Calculated properties

compound, space group, method, width of the energy range where the principal components of Re ε differ in sign [eV], interband ε2 averaged over 800–2500 nm
Cu5Ga, P-62m, r²SCAN, 0.00, 29
tetragonal SrPdGe, I41md, r²SCAN, 0.00, 39
monoclinic SrNiPdBi2, P21/m, r²SCAN, 0.00, 36
monoclinic Sr3Cu2Ga4, C2/m, r²SCAN, 0.00, 36
tetragonal Sr2Cu3GaAl4, P-4m2, r²SCAN, 0.00, 33
orthorhombic Sr2PtZn, Amm2, r²SCAN, 0.00, 25
tetragonal CaNi4Ga8, I4/mmm, r²SCAN, 0.00, 42
BaNiAs2, Cmcm, r²SCAN, 0.00, 25
Sr2LaY, P4mm, r²SCAN, 0.00, 34
tetragonal MgRu2Al2, P4/mbm, r²SCAN, 0.00, 37
orthorhombic LaYNi2, Pmc21, r²SCAN, 0.00, 40
tetragonal SrMg2Ag2, I4/mmm, r²SCAN, 0.00, 31
monoclinic Sc3Ni3Si, C2/m, r²SCAN, 0.00, 39
VRh6Ir2, C2/m, r²SCAN, 0.00, 102
tetragonal Ca2Ni3PdAs4, P-4m2, r²SCAN, 0.00, 38
trigonal AgCu2Se2, P-3m1, r²SCAN+rVV10, 1.26, 9.4
rhombohedral Sc3HfPd4, R-3m, r²SCAN, 0.00, 20
trigonal YCu2AgP2, P-3m1, r²SCAN, 0.06, 10
Bi, Cmcm, r²SCAN+rVV10, 0.00, 39
orthorhombic Ba3Ga2SnSi, Imm2, r²SCAN, 0.21, 11
orthorhombic PdZn5, Pmmn, r²SCAN, 0.00, 31
AuGa8, I4/mmm, r²SCAN, 0.00, 98
rhombohedral La2PdAl, R3m, r²SCAN, 0.00, 41
orthorhombic Hf2CuZn3, Pmm2, r²SCAN, 0.00, 21
Hf4PtGa3, Pmm2, r²SCAN, 0.00, 42
rhombohedral Ca2MgZn9, R-3m, r²SCAN, 0.00, 56
tetragonal Ti8CuAg3, P4/mmm, r²SCAN, 0.00, 36
rhombohedral La2Pd2Zn15, R-3m, r²SCAN, 0.00, 61
tetragonal CaMgZn2Al, I-4m2, r²SCAN, 0.00, 20
monoclinic In3Te2Se2, C2/m, r²SCAN+rVV10, 0.03, 7.2
Sr2AuGa2, C2/m, r²SCAN, 0.00, 32
Y5Ag4Al, P4/mmm, r²SCAN, 0.00, 35